| formula | symmetry | case | theory | remark | result |
|---|---|---|---|---|---|
| aqueous conversion of [Zr(OH)2(H2O)6]²⁺ (dodecahedral, singlet) to [Zr(OH)2(H2O)4]²⁺ (octahedral, singlet) | - | water gained or lost referenced to the liquid | ωB97M-V/SMD//B3LYP-D4 with no outer waters | not checked against measurements | Gibbs energy change under standard-state conditions at 25 °C -8.0 kJ mol⁻¹ |
| gas-phase ion-pair formation e⁻ + ZrMeCl2 → ZrCl2⁺ + CH3⁻ + e⁻ | - | - | ωB97M-V//ωB97X-D3(BJ) | not checked against measurements | reaction threshold energy from thermochemistry at 0 K 10.32 eV |
| a shorted capacitor of polar (Pca21) Hf0.5Zr0.5O2 (001) between Ti-ended TiN(111) electrodes | - | 8 cation planes thick, ordered alloy, rock-salt TiN strained to fit the film, abrupt single-domain model, polarization counted from cubic fluorite, with 1 O removed for each outermost cation at its top interface, at the top electrode | LDA on r2SCAN+rVV10 geometries | the same calculation in r2SCAN+rVV10 missed its lab check; a band edge is near the Fermi level in r2SCAN+rVV10, so carriers may spill into the film; includes any change in the interface's bonding | change in electron barrier height on polarisation reversal (pointing away from the electrode minus towards it) 0.67 eV |
| F-terminated Si0.5Ge0.5(100)-(2×1) surface with one F per dimer atom | - | etch step (*Ge)2GeF2 + HF(g) → (*Ge)GeF3 + *GeH (HF breaking the Ge-Ge back bond; once the site has reacted with 1 F2), surface unit cell of 1.22 nm² | RPBE//r2SCAN+rVV10 | not checked against measurements; one random arrangement of the alloy | initial-state adsorption energy E_ads (negative values indicate binding) -0.05 eV; reaction energy relative to the separated reactants 0.34 eV |
| Ba2Pd | Pnma | r2SCAN structure, axes b < a < c | PBEsol + Boltzmann transport with a constant mean free path | the same calculation in r2SCAN missed its lab check; so anisotropic that a polycrystal's value can lie far from the mean | apparent carrier concentration from the magnitude of the mean Hall coefficient at 295 K 0.975 ×10²² cm⁻³; Hall mobility per nm of mean free path at 295 K 1.78 cm² V⁻¹ s⁻¹ |
| an isolated pair of neutral Ni and Lu atoms | - | lowest electronic state found, the interaction energy over the bare nuclei's repulsion | scalar-relativistic r2SCAN | not checked against measurements | screening function at an interatomic distance of 0.3 Å 0.113; screening function at an interatomic distance of 0.35 Å 0.0874; screening function at an interatomic distance of 0.4 Å 0.0671; screening function at an interatomic distance of 0.45 Å 0.0523; screening function at an interatomic distance of 0.5 Å 0.0414; screening function at an interatomic distance of 0.6 Å 0.0266 |
| Ru(0001), with a quarter layer of O in hcp hollows (2×2) | - | O atom (bonded to C, and to Ru of the surface) of intact adsorbed benzaldehyde, coverage 0.99 per nm² | PBEsol ΔSCF on r2SCAN+rVV10 geometries | not checked against measurements; a bond of the surface opens | core-level O 1s binding-energy shift (relative to O bonded to C in gaseous benzaldehyde, after adding the adsorbate-free surface's work function) -1.67 eV |
| gaseous GeEt3 | - | name: triethylgermanium | ωB97M-V//ωB97X-D3(BJ) | - | E(cation, optimized) − E(cation, neutral geometry) -0.97 eV; ΔE for anion relaxation from the neutral equilibrium structure -0.64 eV |
| wurtzite AlN with Sc on 33.3% of the cation sites | - | (0001) film at +1% biaxial strain, one quasi-random Al32Sc16N48 cell | r2SCAN+rVV10 | not checked against measurements | longitudinal acoustic velocity along c (open circuit) 8.67 km s⁻¹ |
| amorphous In-Zn-O with In:Zn = 1:3 | - | Zn atom (bonded to 3 O; to 4 O without the defect; 2.19 Å from the defect) at an O vacancy (charge 0; the missing O was bonded to 4 Zn; nearest metals Zn at 1.5 Å, Zn at 1.9 Å, Zn at 2.2 Å, Zn at 2.3 Å and Zn at 3.3 Å) | HSE06 on r2SCAN geometries | such values missed their lab check; a learned potential made the glass; includes a lasting rearrangement of the glass | ⁶⁷Zn C_Q -15.2 MHz |
| bare Ir(111) | - | C atom (bonded to 3 H and Si; one of 3 alike) of intact adsorbed SiMe3(OMe), coverage 0.98 per nm² | RPBE ΔSCF on r2SCAN+rVV10 geometries | not checked against measurements | core-level C 1s binding-energy shift (relative to C bonded to 3 H and Si in gaseous SiMe3(OMe), after adding the adsorbate-free surface's work function) -0.86 eV |
| the gas-phase dissociative electron attachment e⁻ + VO(OH)3 → V(OH)3⁻ + O | - | - | CCSD(T)//ωB97X-D3(BJ) | not checked against measurements; a large triples correction | reaction threshold energy from thermochemistry at 0 K 5.66 eV |
| reaction Mo(C6H6)* + O* → Mo(cyclo[CCHCHCHCHCH])* + OH* on Mo(321) | - | - | rev-vdW-DF2 | this method missed its lab check; the barrier may be far too high, as the path may not begin at the reactant's lowest pose | activation energy relative to the separately adsorbed reactants 1.52 eV |
| H* on F-precovered, Si-terminated tetragonal MoSi2(112) (14.5 F/nm²) | - | 1.24 nm² surface supercell | rev-vdW-DF2 | the surface itself rearranges; the layer has a lower arrangement that the search missed; may include a further rebuilding of the surface | Bader charge on the adsorbate (net) -0.33 e; adsorption-induced work function change -0.09 eV; top harmonic vibrational frequency of the adsorbed species 1786 cm-1 |
| B3-type Al0.75Sc0.25N:Zr with cation-site occupancies of 6.25% Zr and 2.08% compensating vacancies | - | zero external stress, random alloy modelled by one Al32Sc12Zr3N48 SQS | r2SCAN+rVV10 | - | V per cation 23.33 Å3 |
| clean Au(111) single-crystal surface | - | ordered monolayer of the thiol C11H24S (R-SH → RS* + ½ H2, R = undecyl), 3.92 × 10¹⁴ molecules/cm², 2 per cell | optB88-vdW on rev-vdW-DF2 geometries | not checked against measurements; without the metal adatoms that real thiolates bind; without the herringbone reconstruction | ΔE_rxn per molecule (vs uncoated surface + gas, negative if favourable) -1.73 eV |
| gas-phase dissociation Sb(iPr)Cl2 → Sb(iPr)Cl + Cl | - | - | PBE0-D3(BJ)//ωB97X-D3(BJ) | not checked against measurements | bond cleavage energy at 0 K 3.47 eV |
| filled skutterudite BaOs4Sb12 | - | r2SCAN-optimized geometry | r2SCAN | - | ρ₀λ product (constant mean free path approximation) 33.7 ×10⁻¹⁶ Ω m² |
| an isolated pair of neutral V and Ir atoms | - | lowest electronic state found | scalar-relativistic r2SCAN | - | energy of the highest occupied orbital at an internuclear distance of 0.7 Å -4.22 eV; energy of the highest occupied orbital at an internuclear distance of 0.8 Å -4.02 eV; energy of the highest occupied orbital at an internuclear distance of 0.9 Å -4.06 eV; energy of the highest occupied orbital at an internuclear distance of 1 Å -4.11 eV; energy of the highest occupied orbital at an internuclear distance of 1.1 Å -4.08 eV; energy of the highest occupied orbital at an internuclear distance of 1.2 Å -3.19 eV |
| 4H-CSi | - | Na_Si defect, 4H polytype, quasi-cubic Si site, charge q = 0, spin moment 3 μ_B | r2SCAN | - | Na displacement from the ideal lattice site 0.05 Å |
| gas-phase reaction SnEt3 → SnEt2 + Et | - | - | a collision-limit estimate on CCSD(T)//PBE0-D3(BJ) | not checked against measurements | log₁₀ of the upper-bound high-pressure-limit rate coefficient in s⁻¹ at 200 °C 2.9; log₁₀ of the upper-bound high-pressure-limit rate coefficient in s⁻¹ at 300 °C 5.8; log₁₀ of the upper-bound high-pressure-limit rate coefficient in s⁻¹ at 400 °C 7.8 |
| an isolated pair of neutral Ge and La atoms | - | lowest electronic state found, relative to the separate atoms | scalar-relativistic CCSD(T) | not checked against measurements; less sure, as one determinant describes the pair poorly | interatomic potential at 0.8 Å 512.5 eV; interatomic potential at 1.5 Å 27.37 eV; interatomic potential at 1.6 Å 17.63 eV |
| P_i in amorphous TiN | - | relaxed from the largest voids, site-averaged | RPBE on r2SCAN geometries | the same calculation in r2SCAN missed its lab check; a learned potential made the glass; some hops don't start from their lowest state; single hops understate the barrier to diffusion | min E_m (single hop) 1.65 eV; solution energy at the transition state of the lowest-barrier hop (bulk P reference) 1.41 eV |
| gas-phase dissociation InMe2(NHtBu)⁺ → InMe(NHtBu)⁺ + CH3 | - | - | ωB97M-V//ωB97X-D3(BJ) | not checked against measurements | reaction energy for dissociation at 0 K 1.37 eV |